Computed values

At the DD-r2SCAN level, Sn on Ga's site next to a vacancy of Zn in InGaZnO4 (space group P2/m) (with its cations ordered, net spin 1 μB at charge 0 and 0 μB at charge -1) (remark: one charge is never the lowest (negative U); such values missed their lab check) shows an emission width at 0 K (electron capture at charge 0) of 0.52 eV. According to HSE06 hybrid DFT, Mg on B's site next to Si on B's site in h-BN (space group P63/mmc) (at the measured lattice, charge +1, spin 1/2, about C1 symmetry) has a net spin on all the B atoms of 0.02 electrons, a net spin on all the Mg atoms of 0.00 electrons, a net spin on all the N atoms of 0.97 electrons and a net spin on all the Si atoms of 0.01 electrons. According to ωB97X-D3(BJ), gaseous Ti(OMe)4(AsH3) (name: (arsine)tetramethoxotitanium) has a Hirshfeld charge on the Ti atom of 0.62 e, a Hirshfeld charge on each methoxo ligand of -0.16 e and a Hirshfeld charge on the arsine ligand of 0.05 e. At the vdW-DF2 level, N2H4 on bare TiN(111) (Ti termination) (coverage 1.08 per nm², reacted: split into 2 × NH2 (on Ti), 1 N-N bond opened) (remark: the same calculation in r2SCAN+rVV10 missed its lab check; other products may be lower) shows a reactive adsorption energy from the gas (negative if exothermic) of -5.51 eV. At the rev-vdW-DF2 level, Si2Cl6* → 2 SiCl3* on mixed Ni/Si-terminated NiSi(111) with 6.9 CO/nm² preadsorbed (1.16 nm² surface supercell) (remark: this method missed its lab check on clean surfaces' barriers; the surface itself rearranges; only an estimate, as no saddle converged) shows an activation barrier from the adsorbed reactant of 2.55 eV and an energy of the transition state relative to the gas-phase reactant of 1.98 eV. According to ωB97M-V/C-PCM//B3LYP-D4, the wet-etch step in which aqueous HF2⁻ cleaves the SiC or SiCO model cluster SiF3-CH2CH2SiH3 at the Si-C bond (3 additional explicit water molecules, 1 M etchant, associative mechanism) (remark: this method missed its lab check; the change with temperature is unreliable; B3LYP-D4 and ωB97M-V disagree, so the saddle may be misplaced) has a log10 of the Eyring rate per bond in s⁻¹ (80 °C, 1 mol/L of etchant) of -5.4. According to optB88-vdW//rev-vdW-DF2, SiHCl3 adsorbed on Si-terminated TaSi2(10-12) precovered with 7.9 Cl per nm² (1.53 nm² cell) (remark: the same calculation in rev-vdW-DF2 missed its lab check on clean surfaces; the surface itself rearranges; the layer rearranges into a lower form than its reference; may include a further rebuilding of the surface) has an adsorption energy (negative if bound) of -0.41 eV. At the r2SCAN+rVV10 level, an SnS-type monolayer of Sn2STe (Sn and S above, Sn and Te below) (second-lowest form kept from a search in a 2×2 cell, on the polar form's lattice, space group Cmm2) (remark: not checked against measurements; only roughly relaxed, and may have returned to the polar or another known form) shows a magnitude of the electrostatic potential step across it of 0.00 V and a thickness between its outer atomic planes of 2.90 Å.